According to r2SCAN, Ag2NaS6Tl3 (space group No. 12) has a bulk modulus of 52 GPa.
At the PBEsol level, CN6Nb4Ta3 (space group No. 156) shows a bulk modulus of 339 GPa.
According to r2SCAN, Al3Li2Ni3Sc3Zn (space group No. 44) has a bulk modulus of 102 GPa.
At the PET-MAD-S 1.6 (machine-learned potential) level, AgCuIn2STe3 (space group No. 8) shows a bulk modulus of 48 GPa.
According to PBEsol, Cu2MgS2Se2Si (space group No. 42) has a bulk modulus of 75 GPa.
According to r2SCAN, Co2Ga3V (space group No. 123) has a bulk modulus of 185 GPa.
According to MACE-MPA-0 (machine-learned potential), Al8GeIr2 (space group No. 12) has a bulk modulus of 148 GPa.
At the PBEsol level, Ba2Ca3Ag2 (space group C2/m) shows a bulk modulus of 21 GPa.
At the SevenNet-0 (machine-learned potential) level, Mn2Co8Al5In (space group P2/m) shows a bulk modulus of 164 GPa.
According to PET-MAD-S 1.6+D3(BJ) (machine-learned potential), Al3As6Ga2In3P2 (space group No. 8) has a bulk modulus of 67 GPa.
According to PBEsol, AgAlGaPd6 (space group No. 42) has a bulk modulus of 176 GPa.
According to PBEsol, CuHfNS (space group No. 166) has a bulk modulus of 157 GPa.
At the PBEsol level, Hg2MgTe5Zn2 (space group No. 119) shows a bulk modulus of 44 GPa.
At the PET-OMat-S+D3(BJ) (machine-learned potential) level, HgSeTe4Zn4 (space group No. 160) shows a bulk modulus of 47 GPa.
According to EAM (force field), Au3Cu7 (space group No. 12) has a bulk modulus of 209 GPa.
According to PBEsol, V15W (space group No. 65) has a bulk modulus of 205 GPa.
At the rVV10 level, Y2GeCl2 (space group P-3m1) shows a bulk modulus of 33 GPa.
At the PBEsol level, Ba2MgSr8 (space group No. 12) shows a bulk modulus of 12 GPa.
At the PET-OMat-S (machine-learned potential) level, MoPt5 (space group No. 189) shows a bulk modulus of 252 GPa.
According to PBEsol, Ba2CuZn (space group No. 194) has a bulk modulus of 16 GPa.
At the PBEsol level, Al2GaGe2RhSc3 (space group No. 38) shows a bulk modulus of 113 GPa.
According to PET-MAD-S 1.6 (machine-learned potential), CaRuB (space group P4/nmm) has a bulk modulus of 48 GPa.
At the PBEsol level, calcium metaniobate (CaNb2O6) (space group No. 12) shows a bulk modulus of 100 GPa.
According to PET-OMat-S+D3(BJ) (machine-learned potential), Ag3TaSSe3 (space group R3m) has a bulk modulus of 25 GPa.
At the r2SCAN level, Fe7InN2 (space group No. 225) shows a bulk modulus of 192 GPa.
According to PET-OMAD-S (machine-learned potential), Mg2S3Te2Zn3 (space group No. 160) has a bulk modulus of 54 GPa.
According to r2SCAN, ordered Sn0.25Si0.75 (space group No. 8) has a bulk modulus of 66 GPa.
According to SevenNet-0 (machine-learned potential), MgZn3S2Se2 (space group Pm) has a bulk modulus of 58 GPa.
At the PET-OMat-S (machine-learned potential) level, Co3Ir6Sc2Zr (space group No. 12) shows a bulk modulus of 222 GPa.
At the PBEsol level, AlGa2P3Si3 (space group No. 8) shows a bulk modulus of 87 GPa.
At the PBEsol level, Ti3Zn2Ga (space group P4/mmm) shows a bulk modulus of 125 GPa.
At the PET-OMAD-S (machine-learned potential) level, Ge2IrPd3Si2 (space group No. 6) shows a bulk modulus of 160 GPa.